Simulation summary

crystal	symmetry	theory	result
CrMoO4	I41md	a test of r2SCAN+U's magnetic order (no splitting calculated)	average altermagnetic spin splitting (HSE06) 0.000 eV
Fe7Pt2Ga	Cmmm	r2SCAN	net magnetization 2.05 μ_B/atom